First-principles data

According to r2SCAN meta-GGA, a neutral aluminum monovacancy (next to 8 Al, 2 Mo and 2 W) in Al9MoWTi in No. 42 (36-atom simulation cell) has a density of states within about 0.4 eV of the Fermi level of 0.240 states/eV per atom.